First-principles data

| formula | case | method | remark | segregation energy relative to the film center (negative if favorable) [eV per Gd] |
|---|---|---|---|---|
| isolated slab with 6 metal-atom layers built from bulk antipolar Pbca ZrO$_2$ in the (001) orientation | 10.1 × 5.3 × 5.1 Å cell setting, bare surfaces, 2 Zr replaced by Gd in the 2nd cation layer and 1 O removed from the slab per 53 Å² cell | LDA on r2SCAN+rVV10 geometries | the same calculation in r2SCAN+rVV10 missed its lab check; the doped film is only metastable with the dopants in the middle; includes a rearrangement of a face with the dopants in the middle | -0.702 |